First-principles data

When GaO4Os (No. 14) (+1% (100) biaxial strain, out-of-plane dimension fixed) is calculated with vdW-DF-cx, the N(E) within ~0.4 eV of E_F is 0.559 states/eV per atom. When PtRhV2 (No. 123) is calculated with optB88-vdW, the N(E) within ~0.2 eV of E_F is 0.986 states/eV per atom and the average Fermi velocity is 3.791 10⁵ m/s. We ran mBJ on orthorhombic MgN2Si (No. 33) and found that its harmonic mean of the directional hole effective masses is 1.661 m₀. When Co3Fe4Mn (No. 139) is calculated with PBEsol+DMFT, the largest persistent d-electron local moment in the paramagnet is 2.048 Bohr magnetons and the max. instantaneous d moment is 2.724 Bohr magnetons. We ran SevenNet-l3i5 (machine-learned potential) on CaIrMg2 (No. 63) and found that its cell volume per atom is 22.6 Å3/atom. When Cl8Ge3 (No. 219) is calculated with r2SCAN+D3(BJ), the m_e* is 1.21 m₀. We ran DFT-PBEsol on CaNNi (No. 123) (uniaxial strain ε = +0.8% along [001]) and found that its N(E) within ~0.2 eV of E_F is 0.512 states/eV per atom, its average Fermi velocity is 4.441 10⁵ m/s, its strain energy is 1.467 meV atom⁻¹ and its σ (uniaxial, tension positive) is 3.948 GPa. We ran rVV10 on CS2 (No. 60) and found that its harmonic mean of the directional hole effective masses is 1.010 m₀. When FePt2Co (Pmmm) is calculated with PBEsol+SOC, the N(E) within ~0.2 eV of E_F is 1.036 states/eV per atom, the maximum site-projected spin moment is 2.896 Bohr magnetons and the highest atom-resolved orbital moment m_L in absolute value is 0.075 Bohr magnetons. When Co5Nb4Ni3 (No. 6) is calculated with DFT (r2SCAN), the N(E) within ~0.4 eV of E_F is 1.342 states/eV per atom. When C2H12Ga2N2 (No. 14) (shear strain of +2.25% between the [001] and [010] directions) is calculated with r2SCAN+D3(BJ) (remark: doubtful), the m_e* is 1.18 m₀. When Pd3Pt3Rh2 (No. 21) is calculated with DFT-PBEsol, the N(E) within ~0.2 eV of E_F is 1.892 states/eV per atom.